| crystal | system | method | remark | result |
|---|---|---|---|---|
| InMe3 adsorbed on hydroxylated rutile SnO2(110), with 4.7 terminal OH and 4.7 bridging OH per nm² | coverage 0.78 per nm², intact | r²SCAN+rVV10 | at best metastable, as a reacted form is lower in r2SCAN+rVV10 | shortest bond from adsorbate In to surface O 2.37 Å; largest change in In-C bond length on adsorption 0.025 Å |
| Ti(NH)F4* → Ti(HF)NF3* on N/Ti-terminated TiN(100) | - | harmonic transition-state theory on r²SCAN+rVV10//rev-vdW-DF2 | the same calculation in rev-vdW-DF2 missed its lab check on barriers | log10 of the forward rate constant in s⁻¹ (200 °C) -7.7; log10 of the forward rate constant in s⁻¹ (300 °C) -4.1; log10 of the forward rate constant in s⁻¹ (400 °C) -1.5; log10 of the backward rate constant in s⁻¹ (300 °C) 11.2 |
| F-43m 3C-SiC with P impurities filling 3.7% of the Si sites (N_P = 1.8×10²¹ cm⁻³) | regularly spaced neutral dopants, constrained to the pristine r2SCAN cell, no SO coupling | TASK on r²SCAN geometries | not checked against measurements | Fermi level above the conduction band edge 0.753 eV |
| tetragonal (P42/nmc) phase of ZrO2 doped with Y on 6.25% of cation sites, with 1.56% of the O sites vacant for charge compensation | on a (001) polar-phase template at +1% epitaxial strain, in its own energetically favored orientation, one Zr30Y2O63 quasirandom configuration | DFT (PBEsol) | the same calculation in r2SCAN+rVV10 missed its lab check | mean static permittivity (at fixed strain) 64.1; static permittivity normal to the film (at fixed strain, with its fourfold axis in the film's plane) 80.5; lowest principal static permittivity (at fixed strain) 21.1; middle principal static permittivity (at fixed strain) 69.8; highest principal static permittivity (at fixed strain) 101.5 |